According to MACE-MPA-0 (machine-learned potential), TiWMo4Cr2C8 in No. 42 has a volume of 9.9 Å³/atom.
According to MGGAC, a 2D slab of WSTe in No. 160 (4-layer stack) (remark: doubtful) has an electron affinity of 3.23 eV.
According to DFT-r2SCAN, the (100) surface of BaPt2Zn2 in I4/mmm (6.5 Å film) has a surface energy of 0.96 J/m2.
According to DFT-PBEsol, CuAlSSe in No. 9 has an energy of formation of -0.72 eV/atom.
According to rev-vdW-DF2, the (101) surface of Sr2BiF2 in I4/mmm (15.5 Å film) has a calculated band gap of 0.00 eV.
At the N12-SX level, a (11-20)-oriented surface of YCuSe2 in No. 156 (4.0-Å-thick slab) shows an ionization energy of 5.57 eV.
According to PET-OMat-S+D3(BJ) (machine-learned potential), a (001)-oriented surface of BaCdS2 in No. 62 (6.9-Å-thick slab) has a surface energy of 0.61 J/m2.
According to DFT-HSE06, a neutral Zr vacancy in Zr4CoNi in I422 (24-atom cell) has a density of states within about 0.4 eV of the Fermi level of 0.842 states/eV per atom.